Computed values

* am-InGaZnO₄, H on metal at an O vacancy holding two H (charge 0): DFT-r2SCAN (remark: such values missed their lab check, which had only other elements; a learned potential made the glass; some sites aren't minima in HSE06; some sites include a lasting rearrangement of the glass) size of the quadrupole coupling C_Q of ²H (mean over 30 sites) 0.063 MHz, size of the quadrupole coupling C_Q of ²H (lowest of 30 sites) 0.031 MHz, size of the quadrupole coupling C_Q of ²H (highest of 30 sites) 0.102 MHz, scatter (1σ) of the size of the quadrupole coupling C_Q of ²H (over 30 sites) 0.020 MHz, size of the quadrupole coupling C_Q of ²H (mean over the 6 sites where it's bonded to 1 Ga and 1 Zn) 0.076 MHz, size of the quadrupole coupling C_Q of ²H (mean over the 5 sites where it's bonded to 2 In) 0.052 MHz